Simulation summary

PET-OMat-S (machine-learned potential) predicts that NNbRu [No. 129] has an average volume per atom of 12.3 Å³ per atom.

HSE predicts that a neutral Ba monovacancy in BaCoO5Ta [No. 15] (supercell of 32 atoms) has a calculated largest eigenvalue gap in the neighborhood of the Fermi level of 2.132 eV, a calculated energy of the lowest unoccupied state relative to the highest occupied state of 2.132 eV, a net spin magnetic moment per cell of 18 Bohr magnetons and a largest local spin magnetic moment μ_spin of 3.159 Bohr magnetons.

r²SCAN+D3(BJ) gives a neutral Zn vacancy in LaCu2Zn2 [I4/mmm] (25-atom cell, from the pure elements) an energy of formation of 1.13 eV.

LDA predicts that a neutral H interstitial in MgZnGa2Al2O8 [Imm2] (28-atom cell) has a net spin magnetic moment per cell of 1 Bohr magnetons and a largest local spin magnetic moment μ_spin of 0.283 Bohr magnetons.

HSE predicts that Ca4HfO8Pt [No. 10] has a calculated energy gap of 3.03 eV.

HSE06@PBE predicts that Ge2Mg3O12Si2Zn [No. 1] has a calculated energy gap of 5.09 eV.

HSE gives a Sb-for-Bi substitution in trirutile Bi2MgO6 (doped with 6.25% antimony) a calculated largest eigenvalue gap in the neighborhood of the Fermi level of 1.284 eV and a calculated energy of the lowest unoccupied state relative to the highest occupied state of 1.284 eV. In experiments on undoped Bi2MgO6 (P42/mnm), the optical gap is 1.8 eV (diffuse reflectance).

mTASK gives a neutral Bi monovacancy in alpha-BiO5PbV (supercell of 32 atoms) a net spin magnetic moment per cell of 1 Bohr magnetons and a largest local spin magnetic moment μ_spin of 0.247 Bohr magnetons.